Simulation summary

1. Ir$_2$Rh (P4/mmm), Ir$_{\mathrm{Rh}}^{0}$, Ir-rich environment, 54 atoms per supercell: r2SCAN ΔE$_f$ -0.1 eV
2. La$_2$TiIr$_4$Ge$_3$ (P$\bar{4}$m2): r²SCAN+SOC (remark: doubtful: the average over energy may be far from the value at the Fermi level itself, and can even change the other way) average DOS within approximately ±0.4 eV of the Fermi level 0.606 states/eV per atom
3. Mg$_3$Cd$_3$S$_4$Te$_2$ (Pm), V$_{\mathrm{S}}^{0}$ (next to 3 Cd and 1 Mg), 24-atom supercell, referenced to the pure elements: HSE06 (remark: doubtful: it includes the strain energy of another functional's geometry) ΔE$_f$ 3.0 eV
4. HgZn$_4$S$_2$Te$_3$ (R3m), (11$\bar{2}$0) facet, 4.1 Å thick layer: LDA (remark: doubtful: it includes the strain energy of another functional's geometry) specific surface energy 0.4 J m-2
5. HfTiS$_2$Se$_2$, freestanding sheet: r2SCAN E$_{vac}$ − E$_{VBM}$ 5.9 eV
6. Cs$_2$Cd$_2$SPo$_2$ (C2/m), (010) facet, 4.7 Å thick layer: HSE06 E$_{vac}$ − E$_{VBM}$ 5.0 eV
7. V18CuNi2P3 (P3): r2SCAN average DOS within approximately ±0.4 eV of the Fermi level 1.036 states/eV per atom, formation energy referenced to the P3 phases of V$_6$NiP and V$_6$CuP -0.864 meV per atom
8. La$_2$AsSe (P4/mmm), (110) facet, 6.1 Å thick layer: optB88-vdW (remark: doubtful: it includes the strain energy of another functional's geometry) specific surface energy 0.7 J m-2